N2 P1 Sn1 Ti4 (P6̄m2) was studied in r2SCAN, where its mean Bader charge (Ti) equals 1.53 e, its mean Bader charge (Sn) equals -0.93 e, its mean Bader charge (P) equals -1.38 e and its mean Bader charge (N) equals -1.91 e.